Computed values

MgHfN2 in R-3m by PBEsol on HSE06 bands with spin–orbit coupling => spherically averaged electron mobility μ_n (300 K) 280.8 cm²/Vs, in-plane (basal) electron mobility at 300 K 288.1 cm²/Vs, μ_e along c at 300 K 266.0 cm²/Vs, isotropically averaged hole mobility (T = 300 K) 101.3 cm²/Vs, 300 K ab-plane hole mobility μ_h 125.8 cm²/Vs, hole mobility parallel to c at T = 300 K 52.38 cm²/Vs
AlBNP in Pmc2_1 by PBEsol on HSE06 bands with spin–orbit coupling => spherically averaged electron mobility μ_n (300 K) 105.2 cm²/Vs, 300 K electron mobility averaged within the strain plane 141.9 cm²/Vs, cross-plane electron mobility (normal to the strained plane, 300 K) 31.93 cm²/Vs, isotropically averaged hole mobility (T = 300 K) 143.2 cm²/Vs, average hole drift mobility in the plane of strain at 300 K 176.0 cm²/Vs, 300 K hole mobility in the direction normal to the strained plane 77.56 cm²/Vs